First-principles data

At the DFT (LDA) level, the (100) surface of NiCu5 (C2/m) (11.3 Å film) (remark: doubtful: it includes the strain energy of another functional's geometry) shows a surface energy of 2.57 J/m².
According to HISS, a (010)-oriented surface of Hf3Ti2TaN6 (hafnium titanium tantalum nitride) (C2/m, monoclinic) (14.0 Å thick) (remark: doubtful: it includes the strain energy of another functional's geometry) has a surface energy of 2.70 J/m².
At the vdW-DF-cx level, the (110) surface of RuPt8 (I4/mmm) (5.9 Å film) (remark: doubtful: it includes the strain energy of another functional's geometry) shows a surface energy of 2.39 J/m².
At the MACE-MPA-0 (machine-learned potential) level, a (11-20)-oriented surface of Zn2In2O5 (zinc indium oxide) (R3m, rhombohedral) (5.2 Å thick) shows a surface energy of 0.93 J/m².
At the vdW-DF-cx level, the LiBC(11-20) surface (P63/mmc, hexagonal) (5.5 Å thick) (remark: doubtful: it includes the strain energy of another functional's geometry) shows a surface energy of 2.99 J/m².
According to PET-OMat-S (machine-learned potential), a (100)-oriented surface of Ti2RuNiGe2 (titanium ruthenium nickel germanide) (Pmn21, orthorhombic) (11.4 Å thick) has a surface energy of 1.94 J/m².
According to DFT (LDA), a (100)-oriented surface of SrRuIrSi2 (strontium ruthenium iridium silicide) (I-4m2, tetragonal) (8.3 Å thick) (remark: doubtful: it includes the strain energy of another functional's geometry) has a surface energy of 2.04 J/m².
At the HISS level, the (100) surface of Ru5Pt4 (I4/mmm) (8.1 Å film) (remark: doubtful: it includes the strain energy of another functional's geometry) shows a surface energy of 3.03 J/m².
According to hybrid DFT (HSE06), a (100)-oriented surface of CdO (cadmium oxide) (I4/m, tetragonal) (9.0 Å thick) has a surface energy of 0.48 J/m². Experimentally, CdO (Fm-3m) has a mean surface energy of 0.5 J/m² (rough surface enthalpy from heat of dissolution of powder, heat of solution calorimetry).
According to HSEsol, the (100) surface of HfIrGe (Pnma) (9.7 Å film) (remark: doubtful: it includes the strain energy of another functional's geometry) has a surface energy of 2.22 J/m².
At the DFT (r2SCAN) level, a (0001)-oriented surface of Lu2O3 (lutetium oxide) (R-3c, rhombohedral) (4.9 Å thick) shows a surface energy of 1.66 J/m².
At the r²SCAN+rVV10 level, a (001)-oriented surface of WCr intermetallic (P4/nmm, tetragonal) (12.0 Å thick) (remark: doubtful: it includes the strain energy of another functional's geometry) shows a surface energy of 4.47 J/m².
At the r²SCAN+SOC level, the (010) surface of Au3In4Sb2 (Immm) (7.0 Å film) (remark: doubtful: it includes the strain energy of another functional's geometry) shows a surface energy of 0.50 J/m².
According to rev-vdW-DF2, a (100)-oriented surface of LaPtGe3 (lanthanum platinum germanide) (P2/m, monoclinic) (12.7 Å thick) (remark: doubtful: it includes the strain energy of another functional's geometry) has a surface energy of 1.14 J/m².
According to rev-vdW-DF2, a (010)-oriented surface of BaMgAl2Si (barium magnesium aluminum silicide) (Imm2, orthorhombic) (9.2 Å thick) (remark: doubtful: it includes the strain energy of another functional's geometry) has a surface energy of 0.98 J/m².
At the DFT (r2SCAN) level, a (001)-oriented surface of WRu12 intermetallic (Im-3, cubic) (7.1 Å thick) shows a surface energy of 2.85 J/m².